First-principles data

When a (100)-oriented film of Co3Pt2Ni4 (about 11 Å thick, orientation given in the ordered crystal's axes, with iron in place of the outermost nickel) is calculated with r2SCAN, the DOS near EF (about ±0.2 eV) is 0.773 states/eV per atom, the DOS spin polarization near EF is -66.88 % and the largest single-site spin moment (m_max) is 3.370 μB.